Calculated properties

r²SCAN+rVV10 gives trigonal CIPS (space group P31c, trigonal) a crystal density of 3.42 g/cm3, a signed distance to the hull of all other phases (positive above) of 2 meV per atom and an energy of cohesion of 3.68 eV atom⁻¹.